Simulation summary

Crystal	Case	Method	Direction-averaged surface stress (tensile positive) [N/m]
Cr3Si-type Mo₃Pt	(110) facet, top layer half a layer of Pt, then Mo	r2SCAN meta-GGA	2.7